DFT results

| formula | case | theory | remark | result |
|---|---|---|---|---|
| an N dangling bond (backed by three Ga) near the interface of Al2O3 on GaN(0001) | 1.0 Å into the GaN from interface 2, the N face, (000-1), of GaN against Al2O3, total charge 0, reaction: N• + H2 → N-H + H | LC-ωPBE | one path at one site in one model; not checked against measurements | apparent activation energy relative to the separated neutral dangling bond and gas-phase H₂ 0.57 eV; energy of the final state with respect to the neutral dangling bond plus free H₂ -0.08 eV; ΔE of reaction, isolated reactants to isolated products -0.36 eV |
| •Ga≡N3 defect near the interface of SiO₂ on polar-face GaN | 0.7 Å into the GaN from interface 1, the Ga face, (0001), of GaN against SiO2, total charge 0, reaction: Ga• + H2 → Ga-H + H | r²SCAN+rVV10 | one path at one site in one model; the released atom ends up bonded, not free; not checked against measurements | apparent activation energy relative to the separated neutral dangling bond and gas-phase H₂ 1.06 eV; energy of the final state with respect to the neutral dangling bond plus free H₂ 0.44 eV; ΔE of reaction, isolated reactants to isolated products 1.25 eV |
| silicon dangling bond back-bonded to three silicon atoms near the interface of SiO₂ with Si(001) | 0.7 Å into the Si from interface 2, total charge 0, reaction: Si• + H2 → Si-H + H | r²SCAN+rVV10 | one path at one site in one model; the released atom ends up bonded, not free; an end point may not be fully relaxed; more than one step, with one saddle converged; the same calculation in HSE06 missed its lab check | apparent activation energy relative to the separated neutral dangling bond and gas-phase H₂ 1.08 eV |
| •Ga≡N3 defect near the interface of Si₃N₄ on polar-face Al₀.₂₅Ga₀.₇₅N | 0.6 Å into the Al0.25Ga0.75N from interface 1, the metal face, (0001), of Al0.25Ga0.75N against Si3N4, total charge 0, reaction: Ga• + H2 → Ga-H + H | RPBE | one path at one site in one model; the released atom ends up bonded, not free; an end point may not be fully relaxed; more than one step, with one saddle converged; not checked against measurements | apparent activation energy relative to the separated neutral dangling bond and gas-phase H₂ 1.40 eV |
| Ga3≡N• dangling bond near the Si₃N₄/polar GaN interfaces | 0.8 Å into the GaN from interface 2, the N face, (000-1), of GaN against Si3N4, total charge 0, reaction: N• + H2 → N-H + H | LC-ωPBE | one path at one site in one model; the released atom ends up bonded, not free; not checked against measurements | apparent activation energy relative to the separated neutral dangling bond and gas-phase H₂ 0.49 eV; ΔE of reaction, isolated reactants to isolated products -0.42 eV |
| threefold-coordinated C atom (Si_3≡C•) near the interface of SiO₂ on polar 4H-SiC faces | 0.8 Å into the 4H-SiC from interface 2, the C face, (000-1), of 4H-SiC against SiO2, total charge 0, reaction: C• + H2 → C-H + H | RPBE | one path at one site in one model; the H2 is bound to the site; the released atom ends up bonded, not free; no saddle lies above both ends; the same calculation in HSE06 missed its lab check | apparent activation energy relative to the separated neutral dangling bond and gas-phase H₂ 1.52 eV |
| germanium dangling bond back-bonded to three germanium atoms near the interface of GeO₂ with Ge(001) | 1.5 Å into the Ge from interface 2, total charge 0, reaction: Ge• + H2 → Ge-H + H | HISS | one path at one site in one model; the released atom ends up bonded, not free; not checked against measurements | apparent activation energy relative to the separated neutral dangling bond and gas-phase H₂ 1.20 eV; energy of the final state with respect to the neutral dangling bond plus free H₂ 1.00 eV; ΔE of reaction, isolated reactants to isolated products 1.34 eV |
| interface between Si₂N₂O and Si(001) | Si dangling bond (backed by three Si, a centre of the Pb family) near the interface, 0.8 Å into the Si from interface 1, total charge 0, reaction: Si• + H2 → Si-H + H | r2SCAN | one path at one site in one model; the released atom ends up bonded, not free; an end point may not be fully relaxed; more than one step, with one saddle converged; the same calculation in HSE06 missed its lab check | apparent activation energy relative to the separated neutral dangling bond and gas-phase H₂ 1.34 eV |
| germanium dangling bond back-bonded to three germanium atoms near the interface of SiO₂ with Ge(001) | 1.1 Å into the Ge from interface 2, total charge 0, reaction: Ge• + H2 → Ge-H + H | r²SCAN+rVV10 | one path at one site in one model; a doubtful saddle; no saddle lies above both ends; not checked against measurements | apparent activation energy relative to the separated neutral dangling bond and gas-phase H₂ 1.39 eV |
| Si dangling bond (Si_2Ge≡Si•) near the interface between nitrided SiO₂ and Si₀.₇₅Ge₀.₂₅(110) strained to the Si lattice | 0.6 Å into the Si0.75Ge0.25 from interface 1, total charge 0, reaction: Si• + H2 → Si-H + H | HSE06 | one path at one site in one model; the released atom ends up bonded, not free; an end point may not be fully relaxed; more than one step, with one saddle converged; this method missed its lab check | apparent activation energy relative to the separated neutral dangling bond and gas-phase H₂ 1.26 eV |
| Ge_2O≡Ge dangling bond near the Ge(001)/Al₂O₃ interface | 0.3 Å into the Ge from interface 2, the lower (001) face of Ge against Al2O3, total charge 0, reaction: Ge• + H2 → Ge-H + H | r2SCAN | one path at one site in one model; the released atom ends up bonded, not free; an end point may not be fully relaxed; more than one step, with one saddle converged; not checked against measurements | apparent activation energy relative to the separated neutral dangling bond and gas-phase H₂ 1.23 eV |
| interfacial Si dangling bond with two Si and one Ge neighbours at HfO₂/SiO₂ on Si₀.₅Ge₀.₅(001) coherently strained to Si | 0.6 Å into the Si0.5Ge0.5 from interface 4, the lower (001) face of Si0.5Ge0.5 against SiO2, total charge 0, reaction: Si• + H2 → Si-H + H | HISS | one path at one site in one model; the released atom ends up bonded, not free; more than one step, with one saddle converged; the same calculation in HSE06 missed its lab check | apparent activation energy relative to the separated neutral dangling bond and gas-phase H₂ 1.35 eV |
| interface between Si₄O₅N₂ and Si(001) | Si dangling bond (backed by three Si, a centre of the Pb family) near the interface, 0.9 Å into the Si from interface 1, total charge 0, reaction: Si• + H2 → Si-H + H | LC-ωPBE | one path at one site in one model; the released atom ends up bonded, not free; the same calculation in HSE06 missed its lab check | apparent activation energy relative to the separated neutral dangling bond and gas-phase H₂ 1.29 eV; energy of the final state with respect to the neutral dangling bond plus free H₂ 0.74 eV; ΔE of reaction, isolated reactants to isolated products 1.23 eV |
| dangling bond on an N atom bonded to two Si, near the Si₃N₄–Si(001) interface | 0.4 Å into the Si from interface 1, total charge 0, reaction: N• + H2 → N-H + H | HISS | one path at one site in one model; the released atom ends up bonded, not free; not checked against measurements | apparent activation energy relative to the separated neutral dangling bond and gas-phase H₂ 1.10 eV; ΔE of reaction, isolated reactants to isolated products 0.22 eV |
| Si dangling-bond defect with one Si–O and two Si–Si back bonds near the interface of the HfO₂/nitrided SiO₂ bilayer on (001)-oriented Si | 0.4 Å into the Si from interface 4, the lower (001) face of Si against SiO2, total charge 0, reaction: Si• + H2 → Si-H + H | RPBE | one path at one site in one model; the released atom ends up bonded, not free; more than one step, with one saddle converged; the same calculation in HSE06 missed its lab check | apparent activation energy relative to the separated neutral dangling bond and gas-phase H₂ 1.25 eV |
| As_2O≡Ga• near Al₂O₃ on cation-terminated In₀.₅Ga₀.₅As(001) | 0.5 Å into the In0.5Ga0.5As from interface 2, the lower cation-terminated (001) face of In0.5Ga0.5As against Al2O3, total charge 0, reaction: Ga• + H2 → Ga-H + H | LC-ωPBE | one path at one site in one model; the released atom ends up bonded, not free; not checked against measurements | apparent activation energy relative to the separated neutral dangling bond and gas-phase H₂ 1.01 eV; energy of the final state with respect to the neutral dangling bond plus free H₂ 0.71 eV; ΔE of reaction, isolated reactants to isolated products 1.19 eV |